SnBrF in Aem2, no. 39 by r²SCAN -> net moment 0.0 μB/atom
CaPt2B2 in C2/m, no. 12 by GGA-PBEsol -> net moment 0.0 μB/atom